Calculated properties

the surface reaction BH3_ads → BH2_ads + H_ads on Mo(321) with 16.2 × 10¹⁴ cm⁻² of preadsorbed B (A = 1.11 nm²) was studied in r2SCAN+rVV10//rev-vdW-DF2 (remark: the same calculation in rev-vdW-DF2 missed its lab check on clean surfaces' barriers; the barrier may be too high, as the path starts above the reactants' lowest state; the surface itself rearranges; the layer rearranges into a higher form than its reference, and a lower one may exist; the search may have missed a lower arrangement of the layer), where its activation barrier from the adsorbed reactant equals 0.67 eV, its reverse activation barrier from the separately adsorbed products equals 0.85 eV, its energy of the transition state relative to the gas-phase reactant equals -2.17 eV and its energy of the transition state less that on the clean surface, both relative to the gas equals 0.91 eV.
Within hybrid DFT (HSE06), Co substituting for Ti (Co_Ti) in rutile TiO2 (using elemental reference phases for the atomic chemical potentials) (remark: not converged with the cell's size; a hybrid suits this metal reservoir poorly; not checked against measurements) is found to have a formation energy with Fermi level at valence band top (charge -3) of 12.45 eV.
A freestanding NW (wire axis ∥ [100], D = 0.93 nm) of W2N [I41/amd] (wire stoichiometry W16N8, 24 atoms in the 1D unit cell, temperature 300 K, axial current flow) was studied in PBEsol + non-self-consistent spin-orbit coupling on rescaled r2SCAN geometries (remark: not checked against measurements), where its ballistic conductance (Fermi level shifted by -0.2 eV) equals 4.01 G₀, its ballistic conductance (Fermi level shifted by -0.1 eV) equals 3.85 G₀, its ballistic conductance (Fermi level shifted by +0.1 eV) equals 4.71 G₀ and its ballistic conductance (Fermi level shifted by +0.2 eV) equals 3.32 G₀.
the gas-phase dissociative electron attachment e⁻ + LaCp2(SiH3) → LaCp2⁻ + SiH3 was studied in B2GP-PLYP-D3(BJ)//ωB97X-D3(BJ) (remark: not checked against measurements; a ground state's spin is unsure), where its thermochemical threshold energy at 0 K equals 2.19 eV.
the aqueous cleavage of the Hf-O bond of Hf(OH)3-OTi(OH)3 (a cluster model of doped or mixed HfO2) by acid hydrolysis with H3O⁺ (3 extra explicit H2O, [etchant] = 1 M, hydrolysis pathway) was studied in ωB97M-V/SMD//B3LYP-D4 (remark: this method missed its lab check; the metal has fewer neighbors than in many solids, so may react far more easily than its film; the metal may hold too few waters; ωB97M-V's barriers on metals are below measured ones; forms with a further bridge, which can be much lower, were left out), where its Gibbs energy barrier at 25 °C (largest rise from the reactants or any minimum reached first) equals 61.4 kJ/mol and its log10 of the Eyring rate per bond in s⁻¹ (25 °C, 1 mol/L of etchant) equals 2.0.
Within RPBE-D3//r2SCAN+rVV10, Ta(NtBu)(NEt2)3 adsorbed on a free monolayer of h-BN (adsorbed without dissociation, 0.74/nm²) (remark: not checked against measurements) is found to have an adsorption energy (negative if bound) of -0.95 eV.
Within r2SCAN+rVV10//rev-vdW-DF2, dissociation of adsorbed AlClF2 into AlF2* and Cl* on Al-terminated Ni2Al3(10-11) (remark: this method puts whole depositions too far uphill) is found to have a reaction energy (each species adsorbed separately) of 0.29 eV.
An O atom (bonded to 2 Ga and 2 Zn; 2.64 Å from the defect) at an O vacancy holding one H (charge -1; as H on metal; the missing O was bonded to 2 Ga and 1 Zn; nearest metals Ga at 1.8 Å, Ga at 1.8 Å, Zn at 2.4 Å, Zn at 3.0 Å and Zn at 3.3 Å) in a-Ga-Zn-O (cation ratio Ga:Zn = 1:1) was studied in HSE06 on r2SCAN geometries (remark: such values missed their lab check; a learned potential made the glass; metals trap two of the electrons), where its quadrupole coupling C_Q of ¹⁷O equals 4.12 MHz.
dissociative electron attachment to gas-phase ScCl3(AsH3) giving ScCl2(AsH3)⁻ (a weakly bound complex of fragments) + Cl was studied in CCSD(T)//ωB97X-D3(BJ) (remark: not checked against measurements; spin-contaminated), where its thermochemical threshold energy at 0 K equals 4.41 eV.
A surface Hf atom (bonded to 4 F and 4 O; 2.3 Å below the adsorbate-free surface's top heavy atom) beside intact adsorbed HF on fluorinated m-HfO2(-111) at a coverage of 18.3 F atoms nm⁻² (0.76 nm⁻² coverage) was studied in r2SCAN+rVV10 (remark: the surface is metastable, as it has a lower form; a bond of the surface opens), where its shortest bond length Hf-F equals 1.99 Å, its longest bond length Hf-F equals 2.19 Å, its shortest bond length Hf-O equals 2.09 Å and its longest bond length Hf-O equals 2.33 Å.
The etch step (*N)3SiF + HCl(g) → (*N)2SiClF + *NH (HCl breaking the Si-N back bond) on amorphous Si3N4 with 4.3 NH2 and 4.3 NH per nm² (at the Si that starts bonded to F at 1.60, N at 1.73, N at 1.76 and N at 1.78 Å, whose 1.73 Å bond breaks, 1.16 nm² cell) was studied in rev-vdW-DF2//r2SCAN+rVV10 (remark: not checked against measurements; a proton is already shared or passed in the adsorbed state; one patch of a glass that a learned potential made; one site of one small amorphous model; the surface is metastable, as it has a lower form), where its adsorption energy before reaction (negative if bound) equals -1.04 eV.
N on O's site near the interface of amorphous Al2O3 on amorphous In3GaZn2O8 (6.9 Å into the amorphous In3GaZn2O8 from interface 1, at a site bonded to 1 Ga + 1 In + 2 Zn) was studied in DFT (r2SCAN) (remark: one site in one model; a metastable level in HSE06; the glass itself may hold the carrier; the same calculation in HSE06 missed its lab check), where its transition level above valence band of amorphous In3GaZn2O8 (0/-1) equals 0.36 eV.